Calculated properties

With DFT (PBEsol), we obtain for BaNbCN (space group P4/nmm) a net spin moment of 0.00 Bohr magnetons per atom.

With HSEsol, we obtain for Sn<sub>23</sub>Sr<sub>7</sub>Sb<sub>2</sub>O<sub>32</sub> (space group P1) a net spin moment of 0.00 Bohr magnetons per atom.

With r2SCAN+rVV10, we obtain for C<sub>2</sub>N<sub>2</sub>Se (space group Cmce) a net spin moment of 0.00 Bohr magnetons per atom.

With DFT (r2SCAN), we obtain for ReScMgN<sub>4</sub> (space group Pnma) a net spin moment of 0.00 Bohr magnetons per atom.

With r2SCAN+rVV10, we obtain for Bi<sub>4</sub>Na<sub>3</sub>Te<sub>8</sub> (space group P-3m1) a net spin moment of 0.00 Bohr magnetons per atom.

Calculations on Sr<sub>3</sub>BN<sub>3</sub> (space group P4/mmm) with r2SCAN+rVV10 yield a net spin moment of 0.00 Bohr magnetons per atom.

Calculations on Ge<sub>16</sub>PF<sub>31</sub> (space group P1) with r2SCAN+D4 (remark: the magnetic order is undecided) yield a net spin moment of 0.04 Bohr magnetons per atom.

With r2SCAN+rVV10, we obtain for Sc<sub>2</sub>KSb<sub>2</sub> (space group I4/mmm) (remark: the magnetic order is undecided) a net spin moment of 0.00 Bohr magnetons per atom.

Calculations on Bi<sub>2</sub>Ti<sub>2</sub>LaO<sub>2</sub> (space group P4/nmm) with r2SCAN+rVV10 (remark: the magnetic order is undecided) yield a net spin moment of 0.12 Bohr magnetons per atom.

With r2SCAN+rVV10, we obtain for GdSb<sub>12</sub>As<sub>11</sub>Te<sub>36</sub> (space group Cm) (remark: the magnetic order is undecided) a net spin moment of 0.12 Bohr magnetons per atom.

Calculations on Al<sub>5</sub>Co<sub>3</sub>O<sub>12</sub> (space group R3) with DFT (r2SCAN) yield a net spin moment of 0.00 Bohr magnetons per atom.

Calculations on ordered In<sub>0.25</sub>Al<sub>0.75</sub>P (space group Pmn2<sub>1</sub>) with DFT (r2SCAN) yield a net spin moment of 0.00 Bohr magnetons per atom.

With DFT (r2SCAN), we obtain for CuGa5S8 (space group P-4) a net spin moment of 0.00 Bohr magnetons per atom.

Calculations on BiY<sub>3</sub>O<sub>6</sub> (space group P-1) with DFT (r2SCAN) yield a net spin moment of 0.00 Bohr magnetons per atom.

Calculations on Ti<sub>3</sub>SiB<sub>4</sub> (space group P-6m2) with DFT (r2SCAN) yield a net spin moment of 0.00 Bohr magnetons per atom.

With DFT (r2SCAN), we obtain for PtPdRb<sub>2</sub> (space group P2<sub>1</sub>/m) a net spin moment of 0.00 Bohr magnetons per atom.

With hybrid DFT (HSE06), we obtain for Be<sub>8</sub>CuAg<sub>15</sub>Ge<sub>8</sub>O<sub>32</sub> (space group C2) a net spin moment of 0.00 Bohr magnetons per atom.

Calculations on AlPtPd<sub>2</sub>Fe<sub>2</sub> (space group P2/m) with DFT (r2SCAN) yield a net spin moment of 0.00 Bohr magnetons per atom.

Calculations on InYN<sub>2</sub> (space group P3m1) with DFT (r2SCAN) yield a net spin moment of 0.00 Bohr magnetons per atom.

Calculations on Pt<sub>8</sub>Pa (space group I4/mmm) with DFT (r2SCAN) yield a net spin moment of 0.00 Bohr magnetons per atom.

With DFT (r2SCAN), we obtain for NbKO<sub>2</sub> (space group P6<sub>3</sub>/mmc) a net spin moment of 0.00 Bohr magnetons per atom.

With hybrid DFT (HSE06), we obtain for Na<sub>15</sub>LiSi<sub>7</sub>O<sub>24</sub> (space group P1) a net spin moment of 0.00 Bohr magnetons per atom.

With r2SCAN+U, we obtain for TaTiFeO<sub>6</sub> (space group Fdd2) a net spin moment of 0.00 Bohr magnetons per atom.

Calculations on SnAl<sub>2</sub>ZnAs<sub>4</sub> (space group I-4) with DFT (r2SCAN) yield a net spin moment of 0.00 Bohr magnetons per atom.

With DFT (r2SCAN), we obtain for Zr3W2Si3C (space group P63/mcm) a net spin moment of 0.00 Bohr magnetons per atom.

With DFT (r2SCAN), we obtain for HgRh<sub>2</sub>Mn (space group P2<sub>1</sub>/m) a net spin moment of 0.00 Bohr magnetons per atom.

Calculations on BeZnS<sub>2</sub> (space group P4<sub>1</sub>2<sub>1</sub>2) with r2SCAN+rVV10 yield a net spin moment of 0.00 Bohr magnetons per atom.

Calculations on Mo<sub>4</sub>TiHf<sub>12</sub>Sc<sub>7</sub>N<sub>24</sub> (space group C2) with DFT (r2SCAN) yield a net spin moment of 0.00 Bohr magnetons per atom.

Calculations on Ir3CuBe4 (space group Im-3m) with DFT (r2SCAN) yield a net spin moment of 0.00 Bohr magnetons per atom.

Calculations on titanium(II) chloride (TiCl<sub>2</sub>) (space group P6<sub>3</sub>/mmc) with HSE06+D3 yield a net spin moment of 0.00 Bohr magnetons per atom.

With r2SCANh, we obtain for Ga<sub>24</sub>In<sub>7</sub>TcP<sub>32</sub> (space group P-43m) a net spin moment of 0.00 Bohr magnetons per atom.

With DFT (r2SCAN), we obtain for Zr<sub>3</sub>MgCeN<sub>6</sub> (space group Cmc2<sub>1</sub>) a net spin moment of 0.00 Bohr magnetons per atom.